DFT results

According to r²SCAN, AlTiBO$_{5}$ (P2$_{1}$) has an enthalpy of formation of -3.02 eV atom⁻¹. According to r²SCAN, Tc$_{2}$AlSi (Fm-3m) has an enthalpy of formation of -0.36 eV atom⁻¹. At the r²SCAN level, K2CoH5 (Cmcm) (no spin) shows an enthalpy of formation of -0.06 eV atom⁻¹. At the r²SCAN level, Ca2Zr3O8 (Pm) (no spin) shows an enthalpy of formation of -3.59 eV atom⁻¹. According to r²SCAN, Fe$_{4}$B (P4/mbm) has an enthalpy of formation of -0.05 eV atom⁻¹. According to r²SCAN+U, NiMnF$_{6}$ (P-31c) has an enthalpy of formation of -2.45 eV atom⁻¹. According to r²SCAN, ReCl$_{6}$ (Fm-3m) has an enthalpy of formation of -0.70 eV atom⁻¹. According to r²SCAN, BaSiB$_{2}$O$_{6}$ (P2$_{1}$2$_{1}$2$_{1}$) has an enthalpy of formation of -2.91 eV atom⁻¹. According to r²SCAN+rVV10, TlCuS (Pnma) has an enthalpy of formation of -0.31 eV atom⁻¹. When TlCuS (phase not stated) is measured, the formation enthalpy is -88.3 kJ/mol (298 K, EMF). According to r²SCAN, PbBe3O4 (P-62c) has an enthalpy of formation of -2.43 eV atom⁻¹. At the HSE06 level, Cu2CdCl4 (P-42m) shows an enthalpy of formation of -0.89 eV atom⁻¹. At the r²SCAN level, LuPb$_{2}$ (Immm) shows an enthalpy of formation of -0.21 eV atom⁻¹. According to r²SCAN, YAu (Cmcm) has an enthalpy of formation of -0.96 eV atom⁻¹. According to r²SCAN+rVV10, KReO$_{2}$F$_{4}$ (P-42$_{1}$m) has an enthalpy of formation of -2.44 eV atom⁻¹. According to r²SCAN+rVV10, AgPbBiTe3 (Imm2) has an enthalpy of formation of -0.25 eV atom⁻¹. At the r²SCAN level, NaCeSe$_{2}$ (R-3m) shows an enthalpy of formation of -1.98 eV atom⁻¹. According to r²SCAN+rVV10, Rb3Au3Bi2 (R-3m) has an enthalpy of formation of -0.41 eV atom⁻¹. At the r²SCAN level, Li2RhH3 (Cmmm) shows an enthalpy of formation of -0.42 eV atom⁻¹. At the r²SCAN level, KLiOs2O6 (C2/m) shows an enthalpy of formation of -1.46 eV atom⁻¹. According to r²SCAN+rVV10, BaBiO2Br (I41/amd) has an enthalpy of formation of -2.15 eV atom⁻¹. At the r²SCAN level, InBF$_{4}$ (F-43m) shows an enthalpy of formation of -2.70 eV atom⁻¹. At the r²SCAN level, VCo$_{3}$B$_{2}$ (P6/mmm) (no spin) shows an enthalpy of formation of -0.12 eV atom⁻¹. At the r²SCAN+rVV10 level, NaMo2O4 (P21/m) shows an enthalpy of formation of -2.08 eV atom⁻¹. According to PBE, ZrNb$_{2}$B$_{6}$ (P6/mmm) has an enthalpy of formation of -0.83 eV atom⁻¹. According to r²SCAN, K2OsO4 (P-62m) has an enthalpy of formation of -1.54 eV atom⁻¹. According to r²SCAN+rVV10, TlBiXeO2 (Cmcm, #63) has an enthalpy of formation of -0.86 eV atom⁻¹. According to r²SCAN+rVV10, CaIn$_{2}$Se$_{4}$ (Fd-3m) has an enthalpy of formation of -1.05 eV atom⁻¹. At the PBEsol level, Na$_{3}$Sr(SO$_{4}$)$_{2}$F (Fmm2) shows an enthalpy of formation of -2.14 eV atom⁻¹. According to PBE, CaI2 (P-3m1) has an enthalpy of formation of -1.65 eV atom⁻¹. As measured, it has a formation enthalpy of -535 kJ/mol, or -1.85 eV/atom (298 K). At the r²SCAN level, PuAu$_{2}$Si$_{2}$ (I4/mmm) shows an enthalpy of formation of -0.52 eV atom⁻¹. At the r²SCAN level, CaAl$_{2}$P$_{2}$ (R-3m) shows an enthalpy of formation of -0.89 eV atom⁻¹. According to r²SCAN+U, FeO (C2/m) has an enthalpy of formation of -1.39 eV atom⁻¹. In experiments on FeO (NaCl type, Fm-3m), the formation enthalpy is -266 kJ/mol.